DFT results

- orthorhombic hafnium oxide (HfO₂) in Pca2₁, #29, v_O defect, charge -1, spin 1/2, on the O site with 4 Hf at a mean 2.18 Å, about C1 symmetry, nucleus: O with 3 Hf at 2.01 to 2.18 Å, 2.18 Å from the atom with the most spin: PBEsol on HSE06 geometries (remark: the electron may be partly the host's own) isotropic ¹⁷O HFCC -11.9 MHz, ¹⁷O dipolar hyperfine coupling T (A∥ = a_iso + 2T) -3.55 MHz, ¹⁷O quadrupole coupling constant 1.60 MHz, integrated spin magnetization in the atom's Voronoi volume 0.053 electrons
- wurtzite OZn in P6₃mc, #186, Nᵢ defect, charge +2, spin 1/2, about Cs symmetry, nucleus: O with 1 N at 1.33 Å and 3 Zn at 2.15 to 2.20 Å, 1.33 Å from the atom with the most spin: HSE06 (remark: this charge is never the stable one) isotropic ¹⁷O HFCC -19.7 MHz, ¹⁷O dipolar hyperfine coupling T (A∥ = a_iso + 2T) -30.7 MHz, ¹⁷O quadrupole coupling constant -11.3 MHz, η_Q 0.35, integrated spin magnetization in the atom's Voronoi volume 0.158 electrons, atomic s spin population ρ_s (PAW sphere) 0.003 electrons
- α-quartz SiO2 in P3221, interstitial O next to interstitial O, charge 0, spin 1, about C1 symmetry, nucleus: O with 2 Si at 1.60 to 1.61 Å, 2.47 Å from the atom with the most spin: PBEsol on HSE06 geometries isotropic ¹⁷O HFCC 1.73 MHz, ¹⁷O dipolar hyperfine coupling T (A∥ = a_iso + 2T) 0.41 MHz, ¹⁷O quadrupole coupling constant -6.09 MHz, integrated spin magnetization in the atom's Voronoi volume 0.004 electrons
- c-In₂O₃, F_O–N_O, charge +1, spin 1/2, about C1 symmetry, nucleus: O with 4 In at 2.11 to 2.26 Å, 2.91 Å from the atom with the most spin: r2SCAN on HSE06 geometries (remark: in a test radical the isotropic part was over 25% off the all-electron value) isotropic ¹⁷O HFCC -8.43 MHz, ¹⁷O dipolar hyperfine coupling T (A∥ = a_iso + 2T) -7.80 MHz